Calculated properties

According to PET-OMat-S (machine-learned potential), SnNi6Sb (Fm-3m) (superlattice with 1/1 periodicity) has a formation energy from the elements of -0.17 eV atom⁻¹. According to HSE06, ordered MgS0.5Te0.5 (I-42d) has a formation energy from the elements of -1.26 eV atom⁻¹.